Computed values

* Pt<sub>8</sub>Zn<sub>2</sub>Sn [C2/m]: hybrid DFT (HSE06) calculated band gap 0.00 eV
* C<sub>13</sub>H<sub>10</sub>Cl<sub>2</sub>N<sub>2</sub>O [C2/c]: hybrid DFT (HSE06) calculated band gap 4.33 eV
* Sc3RhPdPtGa3 [P-6]: DFT (r2SCAN) calculated band gap 0.00 eV
* Ba5Ir2O10 [C2221]: hybrid DFT (HSE06) calculated band gap 1.33 eV